- trigonal Y$_3$Sc$_2$AlN$_6$ (yttrium scandium aluminum nitride) (P3m1), P3m1 site ordering, fraction of unlike pairs = 14%: DFT (LDA) (remark: doubtful: it includes the strain energy of another functional's geometry) E$_{rel}$ (reference: P3m1 ordering, 29% unlike pairs) 6.465 meV atom⁻¹